First-principles data

| Crystal | Symmetry | Functional | Result |
|---|---|---|---|
| CaRuRhGe₂ | I4̄m2, No. 119 | DFT-r2SCAN | orbital-resolved DOS at E_F for Ca 3d (eV⁻¹ per Ca atom) 0.36; orbital-resolved DOS at E_F for Ru 4d (eV⁻¹ per Ru atom) 0.80; orbital-resolved DOS at E_F for Rh 4d (eV⁻¹ per Rh atom) 0.33; orbital-resolved DOS at E_F for Ge 4s (eV⁻¹ per Ge atom) 0.066; orbital-resolved DOS at E_F for Ge 4p (eV⁻¹ per Ge atom) 0.25 |
| Cu2RhSe2S | C2/m | DFT-r2SCAN | Cu 3d PDOS per atom integrated over occupied states 9.7; centre of gravity of the occupied Cu 3d states with respect to the Fermi energy -2.79 eV; Rh 4d PDOS per atom integrated over occupied states 8.0; centre of gravity of the occupied Rh 4d states with respect to the Fermi energy -2.91 eV; Se 4p PDOS per atom integrated over occupied states 4.5; centre of gravity of the occupied Se 4p states with respect to the Fermi energy -3.86 eV |
| C₂₃H₁₆ | P1̄, No. 2 | r2SCAN+rVV10 | effective mass of holes at 22° to the ab-plane normal 3.7 mₑ; effective hole mass 16° away from the [11̄0] direction 5.0 mₑ; effective hole mass 22° away from the [110] direction 28 mₑ |
| Tl₂MnGeF₆ | Fm3̄m, No. 225 | DFT-HSE06 | max abs(m) in Mn atomic spheres 4.25 μB |